DFT results

Within DFT (PBEsol), an indium-for-platinum substitution in L12 TiPt$_3$ (space group Pm-3m, No. 221) (4.17% In) is found to have a density of states within about 0.4 eV of the Fermi level of 0.939 states/eV per atom. Within r2SCAN meta-GGA, a neutral Sb vacancy in Mg3Pd4Sb (space group R-3m) (32-atom cell) is found to have a mean outward shift of the defect site's first shell of neighbours of 0.002 Å and a largest shift of a host atom of 0.082 Å. The (100) surface of MnPd4Cu4 (space group I4/mmm) (7.9 Å film) was studied in HSE06 hybrid DFT, where its work function equals 4.60 eV. Neutral interstitial chlorine in RbMgBiCl$_6$ (space group P312, No. 149) (27-atom cell) was studied in r2SCAN meta-GGA, where its net spin moment of the cell equals 1 μB and its largest spin moment on one atom equals 0.370 μB. Ga$_2$Mg$_5$Bi (space group I4/mmm, No. 139) was studied in AM05, where its calculated band gap equals 0.00 eV. a LuRe$_2$(10-10) slab (space group P6$_3$/mmc, No. 194) (4.6 Å film) was studied in HSEsol, where its calculated band gap equals 0.00 eV. A neutral copper-on-lanthanum antisite in LaCu$_2$InO$_4$ (space group P-3m1, No. 164) (32-atom cell) was studied in r2SCAN meta-GGA, where its net spin moment of the cell equals 2 μB and its largest spin moment on one atom equals 0.800 μB. Hf5NbN6 (space group R32) was studied in DFT (PBEsol), where its elastic constant C33 equals 573.6 GPa, its elastic constant C44 equals 132.3 GPa and its Poisson's ratio (Hill average) equals 0.252. Within DFT-LDA, CoNi$_3$Al$_4$ (space group Cmmm, No. 65) is found to have a density of states within about 0.4 eV of the Fermi level of 0.523 states/eV per atom, a spin polarisation near the Fermi level of -0.53 % and a largest spin moment on one atom of 0.144 μB. Within r2SCAN meta-GGA, a neutral titanium-on-indium antisite in Ti$_4$ZnInO$_2$ (space group P-6m2, No. 187) (32-atom cell) is found to have a mean outward shift of the defect site's first shell of neighbours of -0.005 Å and a largest shift of a host atom of 0.088 Å. a BaAg$_2$Bi$_2$(100) slab (space group P4/nmm, No. 129) (9.9 Å film) was studied in optB88-vdW (remark: doubtful: it includes the strain energy of another functional's geometry), where its surface energy equals 0.59 J/m². Ge$_2$SbS$_3$ (space group P-1, No. 2) was studied in HSE06 hybrid DFT, where its density of states within about 0.4 eV of the Fermi level equals 0.165 states/eV per atom. Ga substituting for Sn (site 2 of 2) in CuSn2Sb3 (space group Cc) (1 in 12) was studied in HSE06 hybrid DFT, where its substitution energy equals -0.25 eV. a ScNb$_2$B$_4$(010) slab (space group Immm, No. 71) (5.0 Å film) was studied in HSE06 hybrid DFT, where its work function equals 4.29 eV. A germanium-for-aluminum substitution (site 3 of 3) in CuAl$_5$ (space group P-3m1, No. 164) (1 in 20) was studied in rSCAN (remark: doubtful: it includes the strain energy of another functional's geometry), where its substitution energy equals 0.62 eV. A neutral Fe-on-Ga antisite in Cr2FeGaN (space group P4/mmm) (30-atom cell) was studied in r²SCAN+rVV10 (remark: doubtful: the cells may differ in a second way, such as a distortion that only some of them made, so their differences needn't come from the stated change), where its density of states within about 0.4 eV of the Fermi level equals 0.638 states/eV per atom and its spin polarisation near the Fermi level equals -8.61 %. IrRh8 (space group I4/mmm) was studied in PET-OMAD-S (machine-learned potential) (remark: without LO-TO splitting), where its top optical phonon equals 228 cm⁻¹. Within r2SCAN meta-GGA, N substituting for P in black P (space group Cmce) (1 in 24) is found to have a calculated gap between filled and empty levels of 0.143 eV. Within DFT (PBEsol), a Zr$_3$NO(0001) slab (space group R-3, No. 148) (20.8 Å film) is found to have a work function of 4.11 eV. Within vdW-DF3-opt2, a NbRuRhAl(110) slab (space group P4mm, No. 99) (6.3 Å film) is found to have a work function of 4.72 eV. Within AM05, a rhenium-for-tantalum substitution in Ba$_3$SrTa$_2$O$_9$ (space group P-3m1, No. 164) (1 in 4) is found to have a net spin moment of the cell of 2 μB and a largest spin moment on one atom of 1.354 μB. Within PBEsol+DMFT, V3FePt12 (space group P4/mmm) is found to have a largest lasting moment of a d shell in the paramagnet of 2.828 μB and a largest instantaneous moment of a d shell of 2.966 μB. a Hf$_3$WC$_4$(010) slab (space group C2/m, No. 12) (8.0 Å film) was studied in DFT (PBEsol), where its surface energy equals 3.43 J/m². A sheet of ScBiTe3 (space group R3m) (2 layers) was studied in rev-vdW-DF2 (remark: doubtful), where its ionization potential equals 6.00 eV. a Sc$_2$In$_2$S(11-20) slab (space group R-3m, No. 166) (8.7 Å film) was studied in EV93, where its work function equals 2.73 eV. Within HLE16, Cs$_3$RbAg$_2$PAs (space group Pm, No. 6) is found to have a hole mass (harmonic mean over directions) of 2.439 m_e. BaNiSb (space group P2$_1$3, No. 198) was studied in MACE-MPA-0 (machine-learned potential), where its volume equals 27.9 Å³ per atom. Within r2SCAN meta-GGA, a neutral C interstitial in CaAuAl4Ge2 (space group R-3m) (32-atom cell) is found to have a largest shift of a host atom of 0.669 Å. Measurements on undoped Al2Se3 (α) find a band gap of 3.1 eV. A neutral interstitial hydrogen atom in dialuminum triselenide (Al$_2$Se$_3$) (space group P3m1, No. 156) (45-atom cell) was studied in DFT-LDA, where its calculated widest gap near the Fermi level equals 1.354 eV and its calculated gap between filled and empty levels equals 0.000 eV. Ti$_5$Co (space group P6$_3$/mmc, No. 194) was studied in DFT (PBEsol), where its lowest optical phonon at the zone centre (negative if imaginary) equals 73.92 cm⁻¹. Experimentally, SnS2 (P-3m1) has an ionisation energy of 6.44 eV (single crystal, 300 K, slight surface contamination, possible band bending, XPS). A sheet of 2H-stannic sulfide (space group P-3m1, No. 164) (1 layer) was studied in PBEsol+D3, where its ionization potential equals 6.67 eV. Within rev-vdW-DF2, Pd3Au4Bi (space group I4/mmm) is found to have a density of states within about 0.4 eV of the Fermi level of 0.513 states/eV per atom.